crystal & case & method & remark & distance between the attacked Ta and the leaving N [angstrom] & interatomic distance from the attacked Ta center to the O of the reacting molecule [angstrom] & d(O_molecule–H_transferred) [angstrom] & distance between the leaving N and the transferred H [angstrom] \\
\hline
Ta$_3$N$_5$ glass & reaction Ta-N + CH3OH → Ta-OCH3 + H-N of one molecule with one Ta-N bond, one representative 2.2 Å bond, the attacked tantalum having 6 N neighbours and the leaving N having 4 Ta neighbours at 97°, 112° and 122° from the bond, in the reacted configuration & r2SCAN+rVV10 & a learned potential made the glass; other bonds change too; the molecule splits at another bond first & 3.46 & 2.08 & 3.08 & 1.03 \\